Calculated properties

With r2SCAN+rVV10 on rev-vdW-DF2 geometries, we obtain for an ordered monolayer of the phosphonic acid C4H11O3P (R-PO(OH)2 → RPO3H* + ½ H2, R = butyl) on bare Pt(111) (remark: not checked against measurements; a small difference, which magnifies errors) a ΔE_rxn per additional molecule for a coverage change from 3.75 to 4.28 nm⁻² (exothermic if negative) of -0.9 eV.
With BEEF-vdW on rev-vdW-DF2 geometries, we obtain for an ordered monolayer of the phosphonic acid C12H24F3O3P (R-PO(OH)2 → RPO3H* + H*, R = 12,12,12-trifluorododecyl, H* on a surface anion) on clean rutile SnO₂(110) slab (remark: not checked against measurements; sensitive to the slab's thickness; a small difference, which magnifies errors; at one density or more, not every molecule is bonded to the surface; at one density or more, a proton has passed between the heads, so the equation gives their average form) a ΔE_rxn per additional molecule for a coverage change from 3.11 to 4.66 nm⁻² (exothermic if negative) of -1.0 eV.
Calculations on an ordered monolayer of the thiol C10H5F17S (R-SH → RS* + ½ H2, R = 1H,1H,2H,2H-perfluorodecyl) on bare Ti(0001) with BEEF-vdW on rev-vdW-DF2 geometries (remark: not checked against measurements; r2SCAN+rVV10's magnetism here may be an artefact; a small difference, which magnifies errors; at one density or more, without spin, though the layer may be magnetic) yield a ΔE_rxn per additional molecule for a coverage change from 2.25 to 2.69 nm⁻² (exothermic if negative) of -3.2 eV and a ΔE_rxn per additional molecule for a coverage change from 2.69 to 3.37 nm⁻² (exothermic if negative) of -1.9 eV.
Calculations on an ordered monolayer of the phosphonic acid C10H6F17O3P (R-PO(OH)2 → RPO3H* + ½ H2, R = 1H,1H,2H,2H-perfluorodecyl) on (110) face of bare copper with optB88-vdW on rev-vdW-DF2 geometries (remark: not checked against measurements; a thicker slab binds a little more weakly; a small difference, which magnifies errors) yield a ΔE_rxn per additional molecule for a coverage change from 2.79 to 3.19 nm⁻² (exothermic if negative) of -3.5 eV and a ΔE_rxn per additional molecule for a coverage change from 3.19 to 3.72 nm⁻² (exothermic if negative) of -3.7 eV.
With optB88-vdW on rev-vdW-DF2 geometries, we obtain for an ordered monolayer of the thiol C6H6S (R-SH → RS* + H*, R = phenyl, H* on a surface anion) on bare tetragonal SrTiO3(001), SrO-ended (remark: not checked against measurements; a small difference, which magnifies errors) a ΔE_rxn per additional molecule for a coverage change from 2.20 to 3.30 nm⁻² (exothermic if negative) of -1.0 eV.
Calculations on an ordered monolayer of the thiol C11H24OS (R-SH → RS* + H*, R = 11-hydroxyundecyl, H* on a surface anion) on bare (101̄0)-oriented AlN surface with optB88-vdW on rev-vdW-DF2 geometries (remark: not checked against measurements; a small difference, which magnifies errors) yield a ΔE_rxn per additional molecule for a coverage change from 2.59 to 3.24 nm⁻² (exothermic if negative) of -4.2 eV and a ΔE_rxn per additional molecule for a coverage change from 3.24 to 4.32 nm⁻² (exothermic if negative) of -4.6 eV.
With optB88-vdW on rev-vdW-DF2 geometries, we obtain for an ordered monolayer of the thiol C8H18S (R-SH → RS* + ½ H2, R = octyl) on bare CoSi2(111), ending in a Si-Co-Si trilayer (remark: not checked against measurements; a small difference, which magnifies errors) a ΔE_rxn per additional molecule for a coverage change from 3.28 to 4.10 nm⁻² (exothermic if negative) of -1.5 eV and a ΔE_rxn per additional molecule for a coverage change from 4.10 to 5.47 nm⁻² (exothermic if negative) of 0.7 eV.
Calculations on an ordered monolayer of the phosphonic acid C6H7O3P (R-PO(OH)2 → RPO3H* + ½ H2, R = phenyl) on (110) face of bare niobium with optB88-vdW on rev-vdW-DF2 geometries (remark: not checked against measurements; a small difference, which magnifies errors; at one density or more, a ring has leant over, and binds through its carbons; at one density or more, a proton has passed between the heads, so the equation gives their average form) yield a ΔE_rxn per additional molecule for a coverage change from 3.72 to 4.34 nm⁻² (exothermic if negative) of -2.7 eV.
With r2SCAN+rVV10 on rev-vdW-DF2 geometries, we obtain for an ordered monolayer of the thiol C12H26S (R-SH → RS* + ½ H2, R = dodecyl) on (111) face of bare aluminum (remark: not checked against measurements; a thicker slab binds a little more weakly; a small difference, which magnifies errors) a ΔE_rxn per additional molecule for a coverage change from 3.63 to 4.15 nm⁻² (exothermic if negative) of -1.9 eV and a ΔE_rxn per additional molecule for a coverage change from 4.15 to 4.84 nm⁻² (exothermic if negative) of -1.6 eV.
With r2SCAN+rVV10 on rev-vdW-DF2 geometries, we obtain for an ordered monolayer of the carboxylic acid C13H10O2 (R-COOH → RCOO* + ½ H2, R = biphenyl-4-yl) on (110) face of bare tungsten (remark: not checked against measurements; a small difference, which magnifies errors; at one density or more, a carboxylate has bent over, and binds through its carbon too) a ΔE_rxn per additional molecule for a coverage change from 3.54 to 4.04 nm⁻² (exothermic if negative) of -2.6 eV.
With rev-vdW-DF2, we obtain for an ordered monolayer of the alcohol C10H5F17O (R-OH → RO* + H*, R = 1H,1H,2H,2H-perfluorodecyl, H* on a surface anion) on (001) face of bare monoclinic HfO₂ (remark: not checked against measurements; the surface may rebuild to a lower form; a small difference, which magnifies errors; at one density or more, the reference surface relaxed to a lower form) a ΔE_rxn per additional molecule for a coverage change from 1.90 to 2.53 nm⁻² (exothermic if negative) of -2.6 eV.
With optB88-vdW on rev-vdW-DF2 geometries, we obtain for an ordered monolayer of the thiol C6H6S (R-SH → RS* + ½ H2, R = phenyl) on bare Ni(111) (remark: not checked against measurements; a small difference, which magnifies errors; at one density or more, a ring has leant over, and binds through its carbons) a ΔE_rxn per additional molecule for a coverage change from 3.21 to 3.85 nm⁻² (exothermic if negative) of -2.0 eV and a ΔE_rxn per additional molecule for a coverage change from 3.85 to 4.81 nm⁻² (exothermic if negative) of -2.0 eV.
Calculations on an ordered monolayer of the phosphonic acid C6H2F5O3P (R-PO(OH)2 → RPO3H* + ½ H2, R = pentafluorophenyl) on bare Rh(111) with optB88-vdW on rev-vdW-DF2 geometries (remark: not checked against measurements; a small difference, which magnifies errors) yield a ΔE_rxn per additional molecule for a coverage change from 2.68 to 3.22 nm⁻² (exothermic if negative) of -2.9 eV and a ΔE_rxn per additional molecule for a coverage change from 3.22 to 4.02 nm⁻² (exothermic if negative) of -3.0 eV.
With r2SCAN+rVV10 on rev-vdW-DF2 geometries, we obtain for an ordered monolayer of the alkyne C20H38 (R-C≡CH → RCC* + ½ H2, R = octadecyl) on (111) face of bare iridium (remark: not checked against measurements; a thicker slab probably binds a little more strongly; a small difference, which magnifies errors) a ΔE_rxn per additional molecule for a coverage change from 3.93 to 4.49 nm⁻² (exothermic if negative) of -2.1 eV and a ΔE_rxn per additional molecule for a coverage change from 4.49 to 5.24 nm⁻² (exothermic if negative) of -1.1 eV.
Calculations on an ordered monolayer of the sulfonic acid C4H10O3S (R-SO3H → RSO3* + ½ H2, R = butyl) on (111) face of bare gold with BEEF-vdW on rev-vdW-DF2 geometries (remark: not checked against measurements; without the herringbone reconstruction; a small difference, which magnifies errors) yield a ΔE_rxn per additional molecule for a coverage change from 3.43 to 3.92 nm⁻² (exothermic if negative) of -0.2 eV and a ΔE_rxn per additional molecule for a coverage change from 3.92 to 4.58 nm⁻² (exothermic if negative) of -0.1 eV.
With r2SCAN+rVV10 on rev-vdW-DF2 geometries, we obtain for an ordered monolayer of the carboxylic acid C12H22O2 (R-COOH → RCOO* + ½ H2, R = undec-10-enyl) on (110) face of bare tantalum (remark: not checked against measurements; a small difference, which magnifies errors; at one density or more, a carboxylate has bent over, and binds through its carbon too) a ΔE_rxn per additional molecule for a coverage change from 3.72 to 4.35 nm⁻² (exothermic if negative) of -3.5 eV and a ΔE_rxn per additional molecule for a coverage change from 4.35 to 5.21 nm⁻² (exothermic if negative) of -3.2 eV.
With r2SCAN+rVV10 on rev-vdW-DF2 geometries, we obtain for an ordered monolayer of the carboxylic acid C7H5F9O2 (R-COOH → RCOO* + H*, R = 1H,1H,2H,2H-perfluorohexyl, H* on a surface anion) on (001) face of bare monoclinic WO₃ (remark: not checked against measurements; a small difference, which magnifies errors; at one density or more, protons moved, so the layer isn't quite the equation's product) a ΔE_rxn per additional molecule for a coverage change from 1.84 to 3.69 nm⁻² (exothermic if negative) of -2.0 eV.